Simulation summary

BEEF-vdW gives HfTa₅C₅ in #12 (compare: mixture) an energy of formation ΔE_f at the BEEF-vdW level of -0.645 eV atom⁻¹, a Bayesian error estimate for the energy of formation (BEEF-vdW) of 0.178 eV atom⁻¹, a spread in the energy relative to the mixture of competing phases of 3 meV atom⁻¹ and an ensemble probability of stability against decomposition into its competing phases of 0.00 %.